Calculated properties

* hexagonal ScTiPbN in P63mc, #186: DFT-r2SCAN (remark: doubtful) energy relative to the P-3m1 order with 0% unlike pairs 14.61 meV/atom
* trigonal ordered GaTe0.5S0.5 in P-3m1, #164, ordered, space group P-3m1, 17% unlike pairs: HSE06+D3 energy relative to the P-3m1 order with 0% unlike pairs -0.232 meV/atom